Computed values

MnFeAl (P63/mmc) was studied in DFT-r2SCAN (remark: metallic, and in good metals electrons carry most of the heat), where its Debye-averaged speed of sound equals 4.36 km s⁻¹, its maximum speed of sound in any direction equals 7.39 km s⁻¹, its min. single-crystal sound speed (all directions) equals 3.40 km s⁻¹, its polycrystalline specific acoustic impedance ρv_L equals 38.2 MRayl and its Cahill–Watson–Pohl κ$_L$,min at room temperature equals 1.19 W/(m·K).

In2Sn3Bi2 (Pnnm) was studied in r2SCAN+rVV10, where its signed spin polarisation of the current (majority +, minority −) equals 0.00 %, its r.m.s. velocity on the Fermi surface equals 7.83 10⁵ m/s, its ħω_p (minimum over directions) equals 4.03 eV, its ρ × λ equals 15.9 10⁻¹⁶ Ω m², its best-axis resistivity scaling figure of merit ρ$_0$ × λ equals 11.2 10⁻¹⁶ Ω m² and its resistivity times electron mean free path along the axis where the product is largest equals 23.0 10⁻¹⁶ Ω m².

Within DFT-HSE06, tetragonal ZnBeSe$_2$ (I$\bar{4}$2d, tetragonal) is found to have a mean atomic volume of 19.9 Å^3/atom.

monoclinic germanium(IV) selenide (C2/c, monoclinic) was studied in DFT-HSE06, where its computed minimum direct band gap equals 2.11 eV. Experiment gives GeSe2 (P21/c) a band gap of 2.5 eV (crystalline).

Within DFT-r2SCAN, tetragonal LiCuAl$_2$S$_4$ (I$\bar{4}$, tetragonal) is found to have a mean atomic volume of 18.9 Å^3/atom.

Within DFT-r2SCAN, Ba2CuS3 (Cmcm) (remark: the magnetic order is undecided) is found to have a magnetic moment per atom of 0.00 Bohr magnetons per atom.

Within DFT-HSE06, nitratine (nitrate of soda) is found to have a computed minimum direct band gap of 5.49 eV, a ρ of 2.22 g/cm^3 and a formation energy with respect to competing phases of -243 meV/atom. In experiments on it, the density is 2.3 g/cm³ (soda nitre).

rhombohedral ordered ZnTe$_{0.75}$S$_{0.25}$ (R3m, rhombohedral) was studied in DFT-r2SCAN, where its magnetic moment per atom equals 0.00 Bohr magnetons per atom.

Within DFT-r2SCAN, orthorhombic LiBa$_3$Ti$_5$Ta$_3$O$_{21}$ (Cmc2$_1$, orthorhombic) is found to have a ρ of 6.13 g/cm^3, a formation energy with respect to competing phases of -2 meV/atom and a cohesive energy E$_c$ of 6.78 eV atom⁻¹.

Within DFT-r2SCAN, the (110) surface of Zn2OS (I-42d) is found to have a specific surface energy of 0.70 J/m².

orthorhombic CaCrO$_3$ (Pnma, orthorhombic) was studied in r2SCAN+U, Reuss's bound at 300 K, where its r2SCAN+U Reuss bulk modulus B$_R$ at room temperature equals 184.6 GPa. Experiment gives it a bulk modulus of 189 GPa (perovskite, 298 K, high-pressure x-ray diffraction).

orthorhombic Cu$_2$SiS$_3$ (Cmc2$_1$, orthorhombic) was studied in derived from AMSET without the carriers' screening of phonons (r2SCAN's bands fitted to HSE06's, with spin-orbit coupling), and from the phonons' Boltzmann equation (r2SCAN), where its peak p-type ZT at 600 K with the lattice thermal conductivity scaled from 300 K equals 0.276.

L12 TiPt$_3$ (Pm$\bar{3}$m, cubic) was studied in DFT-r2SCAN, where its compression modulus equals 259 GPa.

rhombohedral Mg$_2$Ni$_3$O$_8$ (R$\bar{3}$m, rhombohedral) was studied in r2SCAN+U, where its ρ equals 4.35 g/cm^3 and its formation energy with respect to competing phases equals 45 meV/atom.

In2SnTe (I-42d) was studied in Boltzmann equation in r2SCAN+rVV10, where its relative coherence contribution to the lattice thermal conductivity at room temperature (BTE, r2SCAN) equals 2.45 %, its κ$_{ph}$ anisotropy ratio (max/min, 300 K, r2SCAN-BTE) equals 1.12, its minimum principal component of κ$_{ph}$(300 K) from the BTE at the r²SCAN level equals 3.67 W/(m·K), its mean phonon Γ/ω at room temperature (r2SCAN BTE) equals 2.02 % and its direction-averaged lattice contribution to the thermal conductivity at room temperature from Boltzmann transport theory at the r2SCAN level equals 3.98 W/(m·K).

cubic Cu$_4$HfTe$_4$ (P$\bar{4}$3m, cubic) was studied in DFT-r2SCAN, where its total (electronic + ionic) dielectric constant equals 10.1.